Within PBE, nitrogen substituting for arsenic (next to 3 Ga and 1 In) in ordered In₀.₂₅Ga₀.₇₅As₀.₅Sb₀.₅ [R3m, rhombohedral] (12.5% N) is found to have a lattice constant a of 4.269 Å, a lattice constant c of 41.77 Å, a mean distance from the doped site to its 4 nearest neighbours of 2.202 Å and a change in volume per atom of -3.257 %. Within PBE, tin substituting for aluminum in Pt₂CuAl [P4/mmm, tetragonal] (25% Sn) is found to have a density of states within about 0.4 eV of the Fermi level of 0.239 states/eV per atom. Within r2SCAN, a neutral vacant silicon site (site 2 of 4) in TiSiC₂ [P1, triclinic] (48-atom cell, from the pure elements) is found to have a formation energy of 5.89 eV. ordered Na₀.₅Li₁.₅CO₃ [C2/m, monoclinic] was studied in PBE, where its mean electron effective mass equals 0.81 m_e. Within MACE-MPA-0 (machine-learned potential), rock-salt MgSe [Fm-3m] is found to have a highest zone-centre vibration of the computed cell of 205.1 cm⁻¹. Within PBE+D3(BJ), InSb₃Se₆ [Cm, monoclinic] is found to have a lattice constant a of 6.961 Å, a lattice constant b of 4.019 Å and a lattice constant c of 18.68 Å. Hf₂Ti₃MoN₆ [Cm, monoclinic] was studied in PBEsol, where its density of states within about 0.4 eV of the Fermi level equals 0.409 states/eV per atom. Within LAK, Sn₂SiGe₃ [P3m1, trigonal] is found to have a density of states within about 0.4 eV of the Fermi level of 0.038 states/eV per atom. Within PBEsol, the (11-20) surface of Li2Ag [R3m] (4.4 Å film) is found to have a work function of 2.88 eV. Within HSE06, an ultrathin sheet of BiSbSe₃ [R3m, rhombohedral] (3 layers) is found to have a calculated smallest direct gap of 0.562 eV. Germanium substituting for indium (site 1 of 2) in γ-InSe (1 in 14) was studied in r2SCAN+rVV10 (remark: doubtful), where its net spin moment of the cell equals 0.484 μB and its largest spin moment on one atom equals 0.061 μB. zincblende Si₀.₅Ge₀.₅ was studied in revPBE, where its calculated band gap equals 0.60 eV. When Si0.5Ge0.5 (alloy, amorphous) is measured, the optical gap is 1.43 eV (film, hydrogenated a-Si,Ge:H, about 50 at.% Ge, magnetron sputtered, Tauc plot).